First-principles data

HSE06 predicts that the (010) facet of Nb3As2P (space group Imm2, No. 44) (film thickness 15.2 Å) has a calculated VBM–CBM gap of 0.00 eV.

PBEsol predicts that the (111) facet of Ga6FeY2 (space group Fm-3m, No. 225) (film thickness 4.9 Å) has a calculated VBM–CBM gap of 0.00 eV.

HSE06 predicts that In3Ag2RhLa3 (space group P-62m, No. 189) has a calculated VBM–CBM gap of 0.00 eV.

PBEsol predicts that hafnium indium carbide MAX phase has a calculated VBM–CBM gap of 0.00 eV. In experiments on it, the band gap is 0 eV (211 MAX phase, a metal, no gap).

HISS+SOC gives a (110) thin film of ScRbCs2F6 (~13 Å thick, indexed on the ordered crystal's axes) a calculated VBM–CBM gap of 8.28 eV.

HSE06 predicts that Cu2CdSiTe4 (space group Fmm2) has a calculated VBM–CBM gap of 1.33 eV.

r2SCAN gives the (100) facet of CsSbF4 (cesium tetrafluoroantimonate) (space group C2, No. 5) (film thickness 11.3 Å) a calculated VBM–CBM gap of 4.82 eV.

HSEsol gives W2TaS3Se3 (space group Cm, No. 8) a calculated VBM–CBM gap of 0.00 eV.

HISS+SOC predicts that V2Zr2C3N (space group C2/m, No. 12) has a calculated VBM–CBM gap of 0.00 eV.

PBEsol+DMFT gives Mn4WTi5 (space group P4/mmm, No. 123) a calculated VBM–CBM gap of 0.00 eV.

HSE06 predicts that the (100) facet of In2Pd3As (space group Cmc2_1, No. 36) (film thickness 17.4 Å) has a calculated VBM–CBM gap of 0.00 eV.

LDA predicts that the (11-20) facet of Zn2CdMgTe4 (space group P3m1, No. 156) (film thickness 8.8 Å) has a calculated VBM–CBM gap of 2.09 eV.